First-principles data

With DFT (r2SCAN), we obtain for hexagonal Ge3NiY2 in P6/mmm, #191 a density of states within about 0.4 eV of the Fermi level of 0.346 states/eV per atom.